According to rev-vdW-DF2//r2SCAN+rVV10, MoCl5 adsorbed on a full inhibitor layer of methanesulfonic acid (bound by MeSO3H + NH2* → CH3SO3* + NH3; 3.4 per nm²) on a-Si<sub>3</sub>N<sub>4</sub> with an areal density of 4.3 per nm² for NH<sub>2</sub> and 4.3 per nm² for NH (1.16 nm² surface unit cell) (remark: not checked against measurements; one patch of a glass that a learned potential made; the slab has a lower form) has a molecular E<sub>ads</sub>, negative for exothermic adsorption of -0.66 eV. According to r2SCAN+rVV10, tetrakis(tert-butoxo)hafnium adsorbed on a full inhibitor layer of butylphosphonic acid (bound by BuPO3H2 + OH* → PC4H10O3* + H2O; 3.4 per nm²), less one molecule per cell, on amorphous SiO<sub>2</sub> surface with an OH density of 4.1 nm⁻² (1.45 nm² surface unit cell) (remark: not checked against measurements; one patch of a glass that a learned potential made; the slab has a lower form) has a molecular E<sub>ads</sub>, negative for exothermic adsorption of -1.21 eV.